Computed values

compound, symmetry, system, experiment, functional, remark, result
ZnF2, I-42d, -, "ZnF2 (P42/mnm): band gap 7.0 eV; ZnF2 (tetragonal, P42/mnm): density 4.95 g/cm³", HSE06, -, calculated smallest direct gap 6.65 eV; D_calc 2.25 g/cm³; formation energy with respect to competing phases 103 meV atom⁻¹
Ca2HfO4, P4122, -, -, "r2SCAN+U, scaled to measurement", -, Mn²⁺ emission energy (r2SCAN+U) 1.93 eV
CdAl3SnAs5, P1, -, -, r2SCAN+rVV10, -, enthalpy of formation -0.43 eV per atom
ordered AcGa0.5Al0.5O3, P21/m, -, -, r2SCAN, -, net magnetization 0.00 Bohr magnetons per atom
Zr4CN, I41md, -, -, r2SCAN, -, D_calc 6.49 g/cm³; formation energy with respect to competing phases 32 meV atom⁻¹; cohesion energy 6.89 eV per atom; electronic density of states at the Fermi level N(E_F) 0.62 per eV per atom
LiSr2AlAs2Se, P2/m, -, -, DD-r2SCANH with spin-orbit coupling, -, "smallest vertical gap relative to the band gap E_g, both from DD-r2SCANH 0.00 eV"
Sc2InGa2, P4/mbm, (301) surface plane, -, r2SCAN, -, work function Φ 4.07 eV
Be2CdGe5As2Te2, P-4m2, -, -, G0W0 with spin-orbit coupling, -, calculated energy band gap 0.74 eV
PbLaMgTaO6, R3, N on O's site, -, "the study of a defect (r2SCAN, against HSE06's band edges, with one trapped carrier's self-interaction removed)", -, defect formation energy at mid-gap under the most favorable growth conditions 2.41 eV
Mg(OH)2, Fd-3m, -, "Mg(OH)2 (P-3m1): cohesive energy 2007 kJ/mol, or 4.16 eV per atom (standard enthalpy of atomisation); Mg(OH)2 (brucite, P-3m1): density 2.4 g/cm³", r2SCAN, -, D_calc 2.12 g/cm³; formation energy with respect to competing phases 38 meV atom⁻¹; cohesion energy 4.25 eV per atom
Pd9Au2Hg2InSb2, Amm2, -, -, r2SCAN, -, elastic shear modulus 34 GPa; modulus of elasticity in tension 95 GPa
ScTi2VO6, R-3, -, -, r2SCAN, the magnetic order is undecided, net magnetization 0.00 Bohr magnetons per atom
Bi(IO3)3, P21/c, -, -, HSE06, -, calculated smallest direct gap 4.25 eV; calculated E_g (with SOC) 3.90 eV
ZnRe3N6, P63/mcm, (11-25) surface, -, r2SCAN, -, surface energy per unit area 1.33 J/m^2
FeGa, C2/m, -, -, r2SCAN, -, maximum local magnetic moment 2.57 Bohr magnetons; μ_0M 0.00 T; abs(P(E_F)) 0.00 %; magnetic energy difference ΔE = E_other − E_FM (lowest-energy other order) -5.3 meV per magnetic atom
(CH4)8(CS2), C2, -, -, r2SCAN+rVV10, -, D_calc 0.78 g/cm³; formation energy with respect to competing phases 22 meV atom⁻¹; cohesion energy 3.71 eV per atom
Y3Si2, R-3, elements: metals, -, r2SCAN, another defect is cheaper, lowest E_f (antisite pair) 4.23 eV
Ca2OSe, Pmmm, -, -, HSE06, -, calculated smallest direct gap 2.64 eV; calculated E_g (with SOC) 2.61 eV
Ba2AcZr3AsO8, Pmma, -, -, r2SCAN, -, enthalpy of formation -3.33 eV per atom
Ca7Cu16NiO32, P2, -, -, r2SCAN+U, -, bulk elastic modulus 131 GPa
MgCd3Te4, P-43m, -, -, r2SCAN+rVV10, -, calculated smallest direct gap 1.63 eV
LaCuI4, P4/nbm, (001) surface plane, -, r2SCAN+D4, -, surface energy per unit area 0.08 J/m^2
Li24Hf12AsN23, R3, -, -, r2SCAN, -, enthalpy of formation -1.30 eV per atom
Ti4Ru7As6, Im-3m, -, -, r2SCAN, -, elastic shear modulus 84 GPa; modulus of elasticity in tension 222 GPa